Simulation summary

Q: What does HSE06 ΔSCF give for a Hf atom (bonded to 5 O at 1.97 to 2.17 Å; 2.3 Å from the defect's centre; 1.2 Å into the monoclinic HfO2 from the interface) at an O vacancy (charge +2; 0.5 Å into the monoclinic HfO2 from the interface) in a stack of monoclinic HfO2(001) on amorphous SiO2 (remark: atoms' shifts narrowly missed their lab check; one small model of the interface; atoms move off their sites; the frozen core made Hf's shifts 21% too large in test molecules)?
A: The Hf 4f XPS chemical shift from the mean line inside the monoclinic HfO₂ layer of the defect-free stack is 1.34 eV.

Q: What does PBEsol ΔSCF on r²SCAN geometries give for a complex of a nitrogen dopant on an oxygen site and a carbon dopant on an oxygen site in monoclinic HfO₂ (P2₁/c) (charge +1, on the O site with 3 Hf at 2.04 to 2.14 Å, atom: Hf with 5 O at 2.10 to 2.16 Å, 1 N at 2.12 Å and 1 C at 2.31 Å, 2.1 Å from the defect) (remark: such values missed their lab check, which had only other elements; the frozen core may make Hf's shifts 10 to 20% too large)?
A: The Hf 4f core-level shift relative to the perfect crystal is -0.35 eV.

Task: estimate the r²SCAN ΔSCF result for a Hf atom (bonded to 6 O at 1.99 to 2.24 Å and 1 Cl at 2.90 Å; bonded to the added Cl; 3.0 Å into the amorphous HfO2 from the electrode's outer plane) at Cl on N's site (in the electrode's outer plane) in a stack of amorphous HfO₂ film with TiN(001) top and bottom electrodes and 5.2 × 10¹⁴ cm⁻² of extra oxygen (remark: atoms' shifts narrowly missed their lab check; one small model of the interface; the stack has a lower, rebuilt form; includes a wider rearrangement of the stack; atoms move off their sites; the shift's zero is unsure by a few tenths of an eV; the frozen core made Hf's shifts 21% too large in test molecules).
Answer: Hf 4f binding energy shift with respect to the average in defect-free amorphous HfO₂ at 3–5.5 Å from the metal 0.34 eV

Task: estimate the HSE06 ΔSCF result for a Hf atom (bonded to 6 O at 1.93 to 2.23 Å; 5.9 Å into the amorphous HfO2 from the interface) in a stack of amorphous HfO₂ on an amorphous Al₂O₃ substrate (remark: atoms' shifts narrowly missed their lab check; one small model of the interface; the frozen core made Hf's shifts 21% too large in test molecules).
Answer: Hf 4f XPS peak shift towards higher binding energy from the average position inside the amorphous HfO₂ -0.33 eV

Q: What does PBEsol ΔSCF on HSE06 geometries give for a Hf atom (bonded to 6 O at 2.02 to 2.43 Å and 1 F at 2.09 Å; bonded to the added F; 0.7 Å into the amorphous HfO2 from the interface) at an O vacancy with added 2 F (charge 0; 0.8 Å into the amorphous In2O3 from the interface) in a stack of amorphous HfO₂ on an amorphous In₂O₃ substrate (remark: atoms' shifts narrowly missed their lab check; one small model of the interface; the frozen core made Hf's shifts 21% too large in test molecules)?
A: The Hf 4f binding energy shift with respect to the same atom without the defect is 0.22 eV, the initial-state contribution to the Hf 4f core-level shift relative to the same atom without the defect is 0.21 eV and the Hf 4f ΔBE, final-state part (with defect minus without, same atom) is 0.01 eV.

Q: What does HSE06 ΔSCF give for a Hf atom (bonded to 5 O at 1.93 to 2.11 Å; 4.5 Å from the defect's centre; 1.5 Å into the amorphous HfO2 from the interface) at an O vacancy with added H (charge +1; 0.4 Å into the amorphous HfO2 from the interface) in a stack of amorphous HfO₂ on an amorphous In₃GaZn₂O₈ substrate (remark: atoms' shifts narrowly missed their lab check; one small model of the interface; atoms move off their sites; the passivant doesn't stay bonded at the defect; the frozen core made Hf's shifts 21% too large in test molecules)?
A: The Hf 4f binding energy shift with respect to the same atom without the defect is 0.29 eV.

Task: estimate the HSE06 ΔSCF on r²SCAN geometries result for a complex of a silicon dopant on a hafnium site and a fluorine dopant on an oxygen site in HfO₄Zr (Pc) (polar orthorhombic phase, Hf and Zr in alternate (001) planes, charge -1, on the O site with 2 Hf at 2.13 to 2.25 Å and 2 Zr at 2.13 to 2.26 Å, atom: Hf with 6 O at 2.06 to 2.20 Å and 1 F at 2.10 Å, 2.1 Å from the defect) (remark: such values missed their lab check, which had only other elements; the frozen core may make Hf's shifts 10 to 20% too large).
Answer: Hf 4f core-level shift relative to the perfect crystal -0.30 eV

Task: estimate the LAK ΔSCF on r²SCAN geometries result for a Hf atom (bonded to 5 O at 2.03 to 2.35 Å and 1 Al at 3.03 Å; bonded to the added O; 2.6 Å into the monoclinic HfO2(001) from the electrode's outer plane) at interstitial O (2.1 Å into the monoclinic HfO2(001) from the electrode's outer plane) in a stack of monoclinic-phase HfO₂(001) capacitor with Ti₃AlC(001) electrodes (remark: atoms' shifts narrowly missed their lab check; one small model of the interface; includes a wider rearrangement of the stack; the stack's own moments are left out; without the defect, a final state screened by an electron from the metal, up to 1 eV under the poorly screened one; a final state screened by an electron from the metal, up to 1 eV under the poorly screened one; the frozen core made Hf's shifts 21% too large in test molecules).
Answer: Hf 4f binding energy shift with respect to the same atom without the defect 0.11 eV

Q: What does LAK ΔSCF on r²SCAN geometries give for a Hf atom (bonded to 7 O at 2.08 to 2.27 Å; 3.1 Å into the monoclinic HfO2(010) from the electrode's outer plane) in a stack of (010)-oriented monoclinic HfO₂ between (110)-oriented molybdenum electrodes with an additional 5.6 oxygen atoms per square nanometre (remark: atoms' shifts narrowly missed their lab check; one small model of the interface; a final state screened by an electron from the metal, up to 1 eV under the poorly screened one; the shift's zero is unsure by a few tenths of an eV; the frozen core made Hf's shifts 21% too large in test molecules)?
A: The Hf 4f core-electron binding energy shift (ΔCEBE), zeroed at the mean 3 to 5.5 Å from the metal in the monoclinic HfO₂(010) layer is 0.02 eV.

Task: estimate the HSE06 ΔSCF result for a Hf atom (bonded to 7 O at 2.04 to 2.28 Å; 2.5 Å from the defect's centre; 1.4 Å into the orthorhombic Hf0.5Zr0.5O2 from the interface) at an O vacancy (charge 0; 0.7 Å into the amorphous SiO2 from the interface) in a stack of orthorhombic Hf₀.₅Zr₀.₅O₂(100) slab supported on non-crystalline SiO₂ (remark: atoms' shifts narrowly missed their lab check; one small model of the interface; the alloy is an ordered stand-in; atoms move off their sites; the frozen core made Hf's shifts 21% too large in test molecules).
Answer: Hf 4f binding energy shift with respect to the same atom without the defect -0.20 eV

Task: estimate the HSE06 ΔSCF result for a Hf atom (bonded to 5 O at 2.02 to 2.17 Å and 1 H at 2.24 Å; bonded to the added H; 0.3 Å into the amorphous HfO2 from the interface) at an O vacancy with added 2 H (charge +2; 0.1 Å into the amorphous InGaZn4O7 from the interface) in a stack of amorphous HfO2 on amorphous InGaZn4O7 (remark: atoms' shifts narrowly missed their lab check; one small model of the interface; includes a wider rearrangement of the stack; the frozen core made Hf's shifts 21% too large in test molecules).
Answer: Hf 4f binding energy shift with respect to the same atom without the defect 0.38 eV